Simulation summary

According to r2SCAN, AlN (F-43m) (in shear on (111) along [1-10], other stresses relaxed) has a separation of the aluminum–nitrogen neighbours most extended by the load when sheared to 33.2% strain of 1.925 Å and a separation of the aluminum–nitrogen neighbours most extended by the load when sheared to 35% strain of 1.925 Å.